Simulation summary

ordered Hf0.5Zr0.5Se2, 2D sheet
functional: optB88-vdW
E_vac − E_VBM: 5.84 eV

Ca1 Fe1 O6 Si2 (C2/c), ferromagnetic (001) planes stacked antiferromagnetically
functional: DFT-HSE06
calculated band gap: 3.71 eV

Sb2 Si1 Zn1 (R3m)
functional: r²SCAN+rVV10
formation enthalpy: 0.08 eV/atom

Cr1 Mo1 N2 (R-3m)
functional: MACE-MPA-0 (machine-learned potential)
remark: not the ground state; doubtful: it relaxed to a cell whose proportions differ from the given one's by over 8%; without LO-TO splitting
highest-frequency Γ mode without LO–TO splitting: 486 cm-1

Al1 Rh1 (P3m1)
functional: PET-OMat-S (machine-learned potential)
Voigt–Reuss–Hill shear modulus: 58.58 GPa
modulus of elasticity (Hill average): 154.1 GPa
C11: 230.8 GPa
C12: 78.83 GPa
C13: 80.55 GPa
C33: 324.1 GPa

O6 Pb1 Sr1 Ta2 (P4/mmm)
functional: DFT-r2SCAN
volume per atom: 13.2 Å^3/atom

Co1 Ni4 Si10 (I4/m), +1.5% shear, axes [001] and [100]
functional: DFT-r2SCAN
average nearest-neighbor distance ⟨d_NN⟩: 2.303 Å
shortest bond length from Si to its first coordination sphere: 2.296 Å
maximum first-shell bond length around silicon: 2.333 Å

Co8 Mo1 Nb1 Ta2 (P3m1)
functional: DFT-PBE
density of states within about 0.4 eV of the Fermi energy: 1.480 states/eV per atom
spin polarization ratio near the Fermi energy: -11.66 %
maximum atom-resolved spin moment: 1.129 Bohr magnetons

Nb1 O6 Sc1 Sr2 (P4/mmm)
functional: PBE0
calculated band gap: 2.65 eV

Se1 Te1 W1 (P-3m1)
functional: SevenNet-0+D3(BJ) (machine-learned potential)
volume per atom: 22.4 Å^3/atom

ordered In0.25Ga0.25Al0.5N (Pm), +2.4% (010) biaxial strain, out-of-plane dimension fixed
functional: DFT-PBEsol
calculated smallest direct gap: 1.293 eV

In (R-3m)
functional: DFT-PBEsol
softest optical mode frequency at q = 0 (negative if unstable): 18.51 cm-1